Simulation summary

crystal, symmetry, case, method, remark, result
Ag5Al, #65, -, HISS, -, N(E) within ~0.2 eV of E_F 0.241 states/eV per atom
Mg3Y2Co2, Cmmm, "neutral Y vacancy, 35-atom cell", DFT-r2SCAN, -, average outward displacement of the defect's nearest neighbors -0.093 Å; largest displacement magnitude among host-lattice atoms 0.487 Å
Sc7NiCl12, R-3, -, DFT-PBEsol, "doubtful: the moment doesn't fit the electron count, so bands are partly filled on this k-mesh", largest atomic spin magnetic moment 0.359 Bohr magnetons
ZrCr2Al4, #139, -, DFT-PBEsol, -, enthalpy of formation -0.25 eV atom⁻¹
ordered Rb0.4Na0.6Br(0 1 0) slab, #12, 4.5 Å slab, DFT-r2SCAN, -, ionization potential (IP) 6.10 eV
Cs4RhO4(0 1 0) slab, #12, 9.9 Å slab, r2SCAN+D3(BJ)-ATM, -, specific surface energy 0.57 J m-2
SrLa2Ag2Al7, #12, -, OFR2, -, N(E) within ~0.4 eV of E_F 0.435 states/eV per atom
TlNO2 (thallous nitrite), #152, -, r2SCAN+rVV10, -, calculated min. direct gap 2.122 eV
Y2SnC, #166, "neutral Sn monovacancy, 28-atom supercell", DFT-r2SCAN, -, largest displacement magnitude among host-lattice atoms 0.288 Å
MoTlOCl4, C2, -, rVV10, -, lowest Γ-point phonon frequency excluding acoustic modes (imaginary reported as negative) 32.55 cm^-1
Sr2NiAuAl4, Pm, -, vdW-DF2, -, N(E) within ~0.4 eV of E_F 0.464 states/eV per atom
NbIrNiZn, #119, "Li substituting for Ni, 1/8 substitution", DFT-HSE06, doubtful: it includes the strain energy of another functional's geometry, substitution energy E_sub 0.55 eV
Nb4AlC2, #63, "In substituting for Al, 1/4 substitution", r2SCAN+D3(BJ)-ATM+SOC, -, N(E) within ~0.4 eV of E_F 0.417 states/eV per atom
Ba3As, R-3m, "(11-20) surface, 6.9 Å film", HSE12s, -, work function Φ 2.38 eV
Rb2CaZn2S4(0 1 0) slab, #12, 7.9 Å slab, DFT-HSE06, -, specific surface energy 0.55 J m-2
HfV8W3, #156, -, DFT-r2SCAN, -, cell length a 4.995 Å; lattice constant c 8.071 Å